DFT results

compound  symmetry  functional  result
ScZrB4  Immm, #71  r2SCAN  mean Bader charge on scandium atoms 1.58 e; mean Bader charge on zirconium atoms 1.67 e; mean Bader charge on boron atoms -0.81 e
Fe4PdPt5  P4/mmm  r2SCAN  mean Bader charge on iron atoms 0.80 e; mean Bader charge on palladium atoms 0.07 e; mean Bader charge on platinum atoms -0.65 e
Pu2BrCl5  Pm, #6  r²SCAN+U  mean Bader charge on plutonium atoms 2.08 e; mean Bader charge on bromine atoms -0.63 e; mean Bader charge on chlorine atoms -0.70 e
Co5Ir  Amm2, #38  r2SCAN  mean Bader charge on cobalt atoms 0.13 e; mean Bader charge on iridium atoms -0.65 e
CaAg2PuS4  I-4m2, #119  r2SCAN  mean Bader charge on silver atoms 0.50 e; mean Bader charge on calcium atoms 1.50 e; mean Bader charge on plutonium atoms 1.94 e; mean Bader charge on sulfur atoms -1.11 e
RbHg2UCl6  P-3m1, #164  r²SCAN+rVV10  mean Bader charge on rubidium atoms 0.86 e; mean Bader charge on mercury atoms 0.03 e; mean Bader charge on uranium atoms 2.49 e; mean Bader charge on chlorine atoms -0.57 e
VCrAl  I4mm, #107  r2SCAN  mean Bader charge on vanadium atoms 0.29 e; mean Bader charge on chromium atoms -0.51 e; mean Bader charge on aluminum atoms 0.22 e
Rb2AuAs  Cmcm  r²SCAN+rVV10  mean Bader charge on rubidium atoms 0.74 e; mean Bader charge on gold atoms -0.55 e; mean Bader charge on arsenic atoms -0.92 e
Ta6MnFe  I4/mmm, #139  r2SCAN  mean Bader charge on tantalum atoms 0.24 e; mean Bader charge on manganese atoms -0.70 e; mean Bader charge on iron atoms -0.74 e
HgSbI3  R-3, #148  r²SCAN+rVV10  mean Bader charge on mercury atoms 0.00 e; mean Bader charge on antimony atoms 1.03 e; mean Bader charge on iodine atoms -0.34 e
CsK4GaO4  Pbca, #61  r2SCAN  mean Bader charge on cesium atoms 0.78 e; mean Bader charge on potassium atoms 0.80 e; mean Bader charge on gallium atoms 1.75 e; mean Bader charge on oxygen atoms -1.44 e
LaCu2Al  R-3m  r2SCAN  mean Bader charge on lanthanum atoms 1.40 e; mean Bader charge on copper atoms -1.19 e; mean Bader charge on aluminum atoms 0.99 e
V2Ru5Si  Pbam  r2SCAN  mean Bader charge on vanadium atoms 1.21 e; mean Bader charge on ruthenium atoms -0.60 e; mean Bader charge on silicon atoms 0.60 e
Ca4Pd3Au  P4/mmm, #123  r2SCAN  mean Bader charge on calcium atoms 1.35 e; mean Bader charge on palladium atoms -1.35 e; mean Bader charge on gold atoms -1.35 e
RbBa2SbO5  Immm, #71  r2SCAN  mean Bader charge on rubidium atoms 0.84 e; mean Bader charge on barium atoms 1.54 e; mean Bader charge on antimony atoms 2.97 e; mean Bader charge on oxygen atoms -1.38 e
MnScAlS4  Imma, #74  r2SCAN  mean Bader charge on manganese atoms 1.30 e; mean Bader charge on scandium atoms 1.89 e; mean Bader charge on aluminum atoms 2.34 e; mean Bader charge on sulfur atoms -1.38 e